Q: What does rev-vdW-DF2 give for NH₂NH* on NH-precovered Ru(10-15), 8.9 NH nm⁻² (1.35 nm² cell)?
A: The closest N(ads)–Ru(surf) contact is 2.04 Å, the max. N-H bond length (adsorbate) is 1.03 Å and the internal N-N bond length of the adsorbate is 1.42 Å.